DFT results

According to r2SCAN, the 14 O atoms (those within 4 Å of the defect) at an O vacancy (charge +2; the missing O was bonded to 3 Ga; nearest metals Ga at 2.1 Å, Ga at 2.5 Å, Ga at 2.8 Å, Ga at 3.1 Å and Ga at 3.2 Å) in amorphous indium gallium oxide with an atomic In:Ga ratio of 1:5 (remark: not checked against measurements; a learned potential made the glass; without the cell's charged background, about 0.2 eV higher per unit of positive charge) has a mean initial-state O 1s binding-energy shift (relative to the same atoms without the defect) of 0.08 eV.